First-principles data

Calculations on RbKHg2BiSb in P3m1 with DFT-HSE06 yield a calculated SOC-corrected band gap of 0.00 eV.
Calculations on La2Pd3Al4Sn in P-4m2 with DFT-r2SCAN yield a calculated SOC-corrected band gap of 0.00 eV.
Calculations on MnRu3Ir12 in P4/mmm with DFT-r2SCAN yield a calculated SOC-corrected band gap of 0.00 eV.
Calculations on Ag2Au3Zn8 in C2/m with DFT-r2SCAN yield a calculated SOC-corrected band gap of 0.00 eV.
Calculations on CuSbSe in Pmn21 with DFT-HSE06 yield a calculated SOC-corrected band gap of 0.00 eV.
With DFT-r2SCAN, we obtain for ScPtGaSi in C2/m a calculated SOC-corrected band gap of 0.00 eV.
Calculations on AcAg2Ge2 in I4/mmm with DFT-r2SCAN yield a calculated SOC-corrected band gap of 0.00 eV.
With DFT-r2SCAN, we obtain for HfZrPtCu in Amm2 a calculated SOC-corrected band gap of 0.00 eV.
Calculations on Y2Au3Zn in Fmmm with DFT-r2SCAN yield a calculated SOC-corrected band gap of 0.00 eV.
With DFT-HSE06, we obtain for NaPb2RhO6 in R3 a calculated SOC-corrected band gap of 0.00 eV.
With DFT-r2SCAN, we obtain for HfMoAl in Imma a calculated SOC-corrected band gap of 0.00 eV.
With DFT-HSE06, we obtain for AuSc5Se4 in I4/m a calculated SOC-corrected band gap of 0.00 eV.
Calculations on MgTiCoPt in F-43m with DFT-r2SCAN yield a calculated SOC-corrected band gap of 0.00 eV.
Calculations on Sc6Si2TeSe3 in C2/m with DFT-r2SCAN yield a calculated SOC-corrected band gap of 0.00 eV.
With DFT-r2SCAN, we obtain for HfTi3In3 in P63/m a calculated SOC-corrected band gap of 0.00 eV.
Calculations on La4SbNSe2 in Cmcm with r2SCAN+rVV10 yield a calculated SOC-corrected band gap of 0.00 eV.
Calculations on CaPt2Zn3 in P6/mmm with DFT-r2SCAN yield a calculated SOC-corrected band gap of 0.00 eV.
Calculations on Ni2SbAs in Pbcm with DFT-r2SCAN yield a calculated SOC-corrected band gap of 0.00 eV.
Calculations on Sc2HfAu3 in Cmmm with DFT-r2SCAN yield a calculated SOC-corrected band gap of 0.00 eV.
Calculations on Ce4CmO10 in I4/mmm with DFT-r2SCAN yield a calculated SOC-corrected band gap of 0.38 eV.
Calculations on AuGeSe3 in C2/m with r2SCAN+rVV10 yield a calculated SOC-corrected band gap of 0.00 eV.
Calculations on 1T-palladium ditelluride with DFT-HSE06 yield a calculated SOC-corrected band gap of 0.00 eV. As measured, it has a band gap of 0 eV (C6, a metal, no gap).
With r2SCAN+rVV10, we obtain for HfTe3 (hafnium tritelluride) in Cmcm a calculated SOC-corrected band gap of 0.00 eV.
With r2SCAN+rVV10, we obtain for Tl2AcS8 in C2/m a calculated SOC-corrected band gap of 0.00 eV.
With DFT-r2SCAN, we obtain for La4FeSn in P-1 a calculated SOC-corrected band gap of 0.00 eV.
Calculations on NiPdNbTe3 in P21/m with DFT-HSE06 yield a calculated SOC-corrected band gap of 0.00 eV.
With DFT-r2SCAN, we obtain for Cu6Zn2Sn in C2/m a calculated SOC-corrected band gap of 0.00 eV.
Calculations on Y7Rh6Sn23 in P-3m1 with DFT-r2SCAN yield a calculated SOC-corrected band gap of 0.00 eV.
Calculations on Na3GaSn3S8 in R-3m with DFT-HSE06 yield a calculated SOC-corrected band gap of 0.00 eV.
With DFT-HSE06, we obtain for Sc2BiAs in P63/mmc a calculated SOC-corrected band gap of 0.00 eV.
With DFT-r2SCAN, we obtain for SrAu4Ga8Si in P4mm a calculated SOC-corrected band gap of 0.00 eV.
Calculations on CaGaSn in P3m1 with DFT-r2SCAN yield a calculated SOC-corrected band gap of 0.00 eV.